Simulation summary

TaNTe (space group P4/nmm, tetragonal)
functional: rVV10
energy of formation: -0.61 eV/atom

ordered Hf0.75Zr0.25O2 (space group P-4m2, tetragonal)
functional: r2SCAN
calculated band gap: 4.95 eV